Li₁₅Mn₄O(PO₄)₃P₄ [#111]; HSE06 hybrid DFT; formation energy: -1.88 eV/atom
BaLa₃Y₂ScHfO₁₂ [#4]; r2SCAN meta-GGA; bulk modulus: 153 GPa
Bi2Fe2O5 [Ima2]; r2SCAN+U+rVV10; formation energy: -1.32 eV/atom
Sr3ZrO5 [P-1]; r2SCAN meta-GGA; density: 4.98 g/cm³; energy above competing phases: 47 meV/atom; cohesive energy: 6.08 eV/atom
NaLi₄Sc₆Cr₃O₆(CO₃)₁₀ [#147]; HSE06 hybrid DFT; calculated band gap: 4.44 eV
CoPd₇S₂ [#1], j: 0.1, double counting: fixed, bands: pbesol, kelvin: 600; PBEsol+DMFT at 600 K with J = 0.1 eV and a fixed double counting; magnetic ions' share of the states at the poorer edge of the gap by DMFT, taken as 0 if there is no gap or a wide band sets it: 0.00 %
ZnBeBPN₄ [#82]; r2SCAN meta-GGA; net magnetic moment: 0.00 μB/atom
CaCeEuYBi2Au2O12 [P1]; GGA-PBEsol; shear modulus: 37 GPa; Young's modulus: 99 GPa
LiBaSr₂Sc₂GaAs₂O₅ [#67], (131) surface plane; r2SCAN meta-GGA; surface energy: 0.91 J/m2
TiWS₄ [#156], ISPIN = 1; r2SCAN+rVV10; calculated band gap: 0.00 eV
ordered CrSn₀.₅Ge₀.₅ [#164]; r2SCAN meta-GGA; density: 5.89 g/cm³; energy above competing phases: 51 meV/atom; cohesive energy: 3.48 eV/atom; states at Fermi level: 0.11 per eV per atom
Ag3GaI4 [P63mc]; r2SCAN+rVV10; net magnetic moment: 0.00 μB/atom
WSeF2 [Pnnm]; r2SCAN+U+rVV10; formation energy: -1.71 eV/atom
Fe₈Co₂Al₉Si [#83]; r2SCAN meta-GGA; bulk modulus: 150 GPa
Na₂Ni₃Mn₂Sn₂O₁₀ [#2]; PBE0; volume: 11.1 Å³/atom
SrCa₃Ti₃VN₈ [#11]; r2SCAN meta-GGA; bulk modulus: 131 GPa